Calculations on a C atom (in C9H17N2Zr; bonded to 3 H and N; one of 4 alike) of reacted ZrCp(NMe2)3 (split into C9H17N2Zr (on O) and C2H6N (on Si)) on dried a-SiO2 with strained, exposed Si atoms and 1.4 free OH groups per nm² (coverage 0.69 per nm²) with HSE06 ΔSCF on r2SCAN+rVV10 geometries (remark: not checked against measurements; one small patch, and a learned potential made the glass; the surface is metastable, as it has a lower form; other products may be lower) yield a core-level C 1s binding-energy shift (relative to C bonded to 3 H and N in gaseous ZrCp(NMe2)3) of 0.14 eV.